Computed values

Ni₂Si (dinickel silicide) (space group Pnma), Si randomly substituted for Ni, 3.1 per 100 lattice sites, or 5% of the Ni sites by DFT (PBEsol) -> smallest nearest-neighbour separation between silicon atoms 2.39 Å, smallest separation between any silicon atom and its nearest nickel neighbour 2.22 Å, smallest nearest-neighbour separation between nickel atoms 2.44 Å